{"compound": "reaction Si2H6* → 2 SiH3* on Si-terminated PtSi(011) (axes b < a < c) precovered with 3.8 CH3 per nm²", "system": "1.58 nm² cell", "method": "RPBE//rev-vdW-DF2", "remark": "the reactant is unbound in this method, so this means little", "activation energy from the adsorbed reactant [eV]": 0.92}